Simulation summary

ZnTiO3 [Cmc21], (010) surface, 13.7 Å film | HISS | ionization energy: 7.73 eV
(11-20)-oriented Al2In3N2P3 surface [R3m], 5.7 Å thick film | optB88-vdW | ionization energy: 5.32 eV
(101)-oriented Rb2TeAt6 surface [I4/m], 6.7 Å thick film | HSEsol | ionization energy: 6.12 eV
(100)-oriented Ag5F4Br surface [I4/m], 11.7 Å thick film | BEEF-vdW | ionization energy: 5.67 eV
Sc2Se3 [Fddd], (010) surface, 10.7 Å film | HSE06 hybrid DFT | ionization energy: 5.90 eV
(10-11)-oriented Os2SrO6 surface [P-31m], 6.8 Å thick film | r2SCAN meta-GGA | ionization energy: 4.13 eV
InSbS2Se [P21/m], ultrathin sheet, 1L | rVV10 | ionization energy: 5.85 eV
vanadium diselenide, ultrathin sheet | HISS | ionization energy: 6.71 eV
(101)-oriented SrRbSb surface [P4/nmm], 9.3 Å thick film | HSE06 hybrid DFT | ionization energy: 3.05 eV
(010)-oriented magnesium ditelluride surface [Pnnm], 17.6 Å thick film | r2SCAN meta-GGA | ionization energy: 4.98 eV
(10-10)-oriented CoKCl3 surface [P63/mmc], 5.9 Å thick film | SCAN+rVV10 | ionization energy: 5.78 eV
zirconium disulfide, ultrathin sheet | r2SCAN+rVV10 | ionization energy: 6.80 eV
(100)-oriented PdRb2H4 surface [I4/mmm], 9.0 Å thick film | HSE06 hybrid DFT | ionization energy: 5.42 eV
(110)-oriented magnesium acetylide surface [P42/mnm], 13.9 Å thick film | HISS | ionization energy: 7.77 eV
(110)-oriented Li2BrI surface [I-42d], 8.6 Å thick film | DFT (PBEsol) | ionization energy: 6.73 eV
(110)-oriented AgBSe2 surface [I-42d], 10.0 Å thick film | DFT (PBEsol) | ionization energy: 5.38 eV
H2P2ZrO6, F atom occupying an O lattice site (F_O) in a sheet, substituted fraction x = 1/18 | DFT (PBEsol) (remark: doubtful) | ionization energy: 1.72 eV
MgBi2O6 [P42/mnm], (001) surface, 9.8 Å film | r2SCAN meta-GGA | ionization energy: 7.05 eV
UO2Br [Cmcm], sheet, 1 layer | rev-vdW-DF2+U | ionization energy: 7.57 eV
(100)-oriented SnGe4C surface [I-4m2], hydrogen-terminated film, 3.8 Å thick | r2SCAN meta-GGA | ionization energy: 4.17 eV
(100)-oriented MgSbSe2I surface [C2/m], 13.2 Å thick film | HSEsol | ionization energy: 5.96 eV
(110)-oriented ZnMg2N2 surface [I4/mmm], 6.6 Å thick film | DFT (PBEsol) | ionization energy: 4.44 eV
(0001)-oriented neptunium tribromide surface [P63/m], 4.4 Å thick film | r2SCAN meta-GGA | ionization energy: 5.41 eV
BaCaSi [Pnma], (010) surface, 5.0 Å film | HSE06 hybrid DFT | ionization energy: 2.31 eV